Computed values

According to r2SCAN+rVV10, trigonal Na₂Ti₄O₉ (sodium tetratitanate) (P3̄c1, #165) has a net magnetic moment μ of 0.00 μB per atom.